Computed values

Crystal, Space group, Theory, Result
Cl3 Cu1 Rb2, #62, r2SCAN+rVV10, b-axis hole effective mass 2.7 m₀; c-axis hole effective mass 46 m₀
Lu1 Pt2 Si1, #62, r²SCAN, mean atoms-in-molecules (AIM) basin volume for Lu 13.3 Å^3; mean atoms-in-molecules (AIM) basin volume for Pt 21.4 Å^3; mean atoms-in-molecules (AIM) basin volume for Si 11.2 Å^3
Ce1 H4 Pu1, #123, r²SCAN, enthalpy of formation -0.7 eV atom⁻¹
As1 K1 Se3 Tl1, #59, r2SCAN+rVV10, barycentre of the filled part of the As 4s band referenced to the Fermi energy -11.81 eV; number of 4p electrons per arsenic atom in filled states 2.9; number of 4p electrons per selenium atom in filled states 4.5; barycentre of the filled part of the Se 4p band referenced to the Fermi energy -2.24 eV
Au4 Y1 Zn1, #12, r²SCAN, unscreened Drude plasma energy 4.66 eV; lowest unscreened intraband plasma energy over electric-field directions 4.04 eV; position of the lowest plasmon resonance 10.57 eV; plasmonic quality factor −ε_1/ε_2 at 633 nm 0.97; solar absorptance at zero transmittance 32 %; light transmittance τ_v of a 10 nm layer 34 %
Fe2 Ni9 Rh1, #123, r²SCAN, Fe 3d partial density of states at the Fermi level per eV per Fe atom 0.44; Ni 3d partial density of states at the Fermi level per eV per Ni atom 0.81; Rh 4d partial density of states at the Fermi level per eV per Rh atom 1.38
Ta3Nb2Mo2, R-3m, r²SCAN, ρλ along the worst axis 7.33 ×10⁻¹⁶ Ω m²
ordered In0.5Al0.5N, #26, r²SCAN, number of 2p electrons per nitrogen atom in filled states 4.4; mean energy of the filled nitrogen 2p states measured from the valence band edge -2.36 eV